Simulation summary

[PBE0-D3(BJ)//ωB97X-D3(BJ)] dissociative electron attachment to gas-phase RhOF yielding F⁻ and RhO (remark: not checked against measurements): thermochemical threshold energy at 0 K = 0.78 eV